First-principles data

- NbSi$_2$ [P6$_2$22], C40 structure, (0001)[-12-10] shear, all other stress components relaxed: r²SCAN Si–Si distance for the most elongated Si–Si neighbor pair under 17.5% shear strain 2.761 angstrom, Si–Si distance for the most elongated Si–Si neighbor pair under 21% shear strain 2.820 angstrom, Si–Si distance for the most elongated Si–Si neighbor pair under 21.4% shear strain 2.825 angstrom, Si–Si distance for the most elongated Si–Si neighbor pair under 21.9% shear strain 2.830 angstrom, Si–Si distance for the most elongated Si–Si neighbor pair under 22.3% shear strain 2.833 angstrom, Si–Si distance for the most elongated Si–Si neighbor pair under 22.8% shear strain 2.821 angstrom
- Si$_2$Zr [Cmcm], C49 structure with c < a < b, stretched along [100], all other stresses fully relaxed: r²SCAN (remark: past the first instability in r2SCAN) spacing of the Si-Si neighbours stretched most by the load at 25% strain in tension 2.894 angstrom